Calculated properties

## amorphous multicomponent oxide with In, Ga and Zn cations in a mole ratio of 2:3:1, O atom (bonded to 2 In and 1 Ga; 2.78 Å from the defect) at an O vacancy holding two H (charge +2; as one H on metal and a hydroxyl; the missing O was bonded to 1 In, 2 Ga and 1 Zn; nearest metals Ga at 1.8 Å, Ga at 2.3 Å, In at 2.4 Å, Zn at 2.8 Å and Ga at 3.4 Å)
DFT-r2SCAN results
remark: not checked against measurements; a learned potential made the glass; without the cell's charged background, about 0.2 eV higher per unit of positive charge; with the core hole its sign may differ
initial-state O 1s binding-energy shift (relative to its element's mean in the defect-free film): -0.24 eV
initial-state O 1s binding-energy shift (relative to the same atom without the defect): 0.22 eV